At the DFT-LDA level, a two-dimensional crystal of TaHf3Se4Te4 in Cm (1 layer) (remark: doubtful: it includes the strain energy of another functional's geometry) shows an energy of formation of -0.85 eV per atom.

At the MACE-MPA-0 (machine-learned potential) level, Sn8PdCuLa4 in Cm shows an energy of formation of -0.68 eV per atom.

At the PET-OMat-S (machine-learned potential) level, Co2GaSn3 in Fmm2 shows an energy of formation of -0.08 eV per atom.

According to MACE-MPA-0 (machine-learned potential), Al4PtSi in R-3m has an energy of formation of -0.46 eV per atom.

At the DFT (PBEsol) level, Ni6Pt6Ti3Hf in Fmm2 shows an energy of formation of -0.77 eV per atom.

At the DFT (PBEsol) level, Pd15NbHf2Si3 in Cmmm shows an energy of formation of -0.74 eV per atom.

At the DFT-LDA level, distrontium silicate in Fddd (remark: doubtful: it includes the strain energy of another functional's geometry) shows an energy of formation of -3.35 eV per atom. Experiment gives Sr2SiO4 (phase not stated) a formation enthalpy of -3.4121 eV/atom (298 K).

At the PET-OMat-S (machine-learned potential) level, GaCa2Sr in P4/mmm shows an energy of formation of -0.22 eV per atom.

According to r2SCAN+SOC, Ir4Rh4Zn4Al3In in P-42m (remark: doubtful: it includes the strain energy of another functional's geometry) has an energy of formation of -0.63 eV per atom.

According to MACE-MPA-0 (machine-learned potential), CdCu2GeSe2S2 in Fmm2 has an energy of formation of -0.38 eV per atom.

At the PET-MAD-S 1.6+D3(BJ) (machine-learned potential) level, GaInAl2Se2S2 in Cm shows an energy of formation of -0.78 eV per atom.

At the PET-OMat-S (machine-learned potential) level, Cd3Mg2S4Te in I-4m2 shows an energy of formation of -0.89 eV per atom.

At the GAM level, Mo3WP6Sb2 in Cm shows an energy of formation of -0.02 eV per atom.

According to WC, NaCu3ZrSe2S2 in Cmm2 (remark: doubtful: it includes the strain energy of another functional's geometry) has an energy of formation of -0.73 eV per atom.

At the WC level, HfSn2SiO8 in Immm (remark: doubtful: it includes the strain energy of another functional's geometry) shows an energy of formation of -2.30 eV per atom.

According to hybrid DFT (HSE06), CoBa2N2 in C2/m (remark: doubtful: it includes the strain energy of another functional's geometry) has an energy of formation of -0.33 eV per atom.